Calculated properties

## c-boron nitride, (Mg_B–Mg_B) defect complex, charge -1, spin 1/2, about C2v symmetry, nucleus: N with 2 B at 1.46 Å and 2 Mg at 1.86 Å, with the most spin
PBEsol on HSE06 geometries results
a_iso(¹⁴N): 8.74 MHz
dipolar hyperfine coupling T of ¹⁴N (A∥ = A_iso + 2T): 20.9 MHz
net unpaired spin inside the atomic Voronoi polyhedron: 0.385 electrons

## AlN (aluminum nitride), K_Al, charge -1, spin 1/2, about Cs symmetry, nucleus: N with 4 Al at 1.86 to 1.90 Å, 2.73 Å from the atom with the most spin, mean of 2 alike
r²SCAN on HSE06 geometries results
remark: in a test radical the isotropic part was over 25% off the all-electron value
a_iso(¹⁴N): 5.36 MHz
dipolar hyperfine coupling T of ¹⁴N (A∥ = A_iso + 2T): 2.87 MHz

## GaN (gallium(III) nitride), (Ca_Ga–Fe_Ga) defect complex, charge -1, spin 5/2, about Cs symmetry, nucleus: N with 1 Fe at 1.89 Å, 2 Ga at 1.89 to 1.90 Å and 1 Ca at 2.23 Å, 1.89 Å from the atom with the most spin
r²SCAN on HSE06 geometries results
remark: in a test radical the isotropic part was over 25% off the all-electron value
a_iso(¹⁴N): 7.74 MHz
dipolar hyperfine coupling T of ¹⁴N (A∥ = A_iso + 2T): -0.95 MHz